DFT results

Within r2SCAN, Zn$_8$Se$_4$Te$_3$S (space group R3m) is found to have a formation energy per atom of -0.72 eV atom⁻¹.